Computed values

- ordered Sc0.5In0.5N (P3m1): GGA-PBEsol ε(0) 42.6
- AgAuSn (I4mm): GGA-PBEsol density of electronic states g(E) within roughly 0.2 eV on either side of the Fermi level 0.269 states/eV per atom